Calculated properties

1. Ni3PtO8 (P-3m1, No. 164): BEEF-vdW CBM effective mass 1.25 m_0
2. CsInBr2 (C2/c): r2SCAN meta-GGA CBM effective mass 0.71 m_0
3. SrCaLa2Ag2Te6 (Pm, No. 6): GGA-PBEsol CBM effective mass 0.37 m_0
4. RbKMn2Cl6 (Cmmm, No. 65): BLYP CBM effective mass 1.64 m_0